1. Cs3RbBr4F4 in Amm2: SevenNet-l3i5 (machine-learned potential) transverse wave speed cT in a polycrystalline solid 1.226 km s⁻¹, Debye temperature ΘD from the average sound velocity 128.8 K
2. Ag5SnP2Se8 in P1, closely spaced impurity pair: LDA (remark: doubtful: it includes the strain energy of another functional's geometry) binding energy Eb of the defect pair (negative for attraction) -0.215 eV
3. rock-salt SnAs in Fm-3m, (110) surface, 8.1 Å film: PET-OMat-S (machine-learned potential) surface energy σ 0.35 J/m^2
4. YAlC in Cmcm, Zn_Al, site fraction 1/12: PBEsol substitution energy E_sub 0.65 eV